1. monoclinic Mo2Co3Pt4 in C2/m, No. 12: PET-OMat-S (machine-learned potential) mean atomic volume 13.9 Å³ per atom